## MgFeF6 (R-3)
r2SCAN results
remark: doubtful: the average over energy may be far from the value at the Fermi level itself, and can even change the other way
N(E) within ~0.2 eV of EF: 0.624 states/eV per atom

## NbNiSi3 (Cmmm), uniaxial [001] strain of -1.6%
LDA results
N(E) within ~0.2 eV of EF: 0.517 states/eV per atom

## Ag6Si (P4/mmm)
r2SCAN results
N(E) within ~0.2 eV of EF: 0.303 states/eV per atom

## Ag3Pd3InSb (Imm2), +2.4% (010) biaxial strain
rev-vdW-DF2 results
N(E) within ~0.2 eV of EF: 0.382 states/eV per atom

## Rh5Ni (P-3m1)
rVV10 results
N(E) within ~0.2 eV of EF: 1.558 states/eV per atom
spin polarisation near the Fermi level: -9.51 %
largest single-site spin moment (m_max): 0.583 μ_B

## Ni2Se3 (P2_1/m)
HLE17 results
N(E) within ~0.2 eV of EF: 0.735 states/eV per atom

## beta-Sn (I41/amd)
WC results
N(E) within ~0.2 eV of EF: 0.472 states/eV per atom
avg. Fermi velocity vF: 12.82 10⁵ m/s

## ZrNbCN (Pmma), +1% (001) biaxial strain
AM05 results
N(E) within ~0.2 eV of EF: 0.260 states/eV per atom

## Hg3Cu7 (C2/m)
PBEsol results
N(E) within ~0.2 eV of EF: 0.277 states/eV per atom

## Cu3AuZn (C2/c)
HSE06 results
N(E) within ~0.2 eV of EF: 0.240 states/eV per atom

## Sc2IrCu (Fm-3m)
HISS results
N(E) within ~0.2 eV of EF: 0.388 states/eV per atom
avg. Fermi velocity vF: 6.310 10⁵ m/s
VRH shear modulus G: 52.19 GPa
VRH-averaged elastic modulus E: 138.9 GPa
second-order elastic constant C11: 189.7 GPa
second-order elastic constant C12: 109.8 GPa

## WMo3TiC5 (Amm2), on the lattice of WMo3CrC5
PBEsol results
N(E) within ~0.2 eV of EF: 0.461 states/eV per atom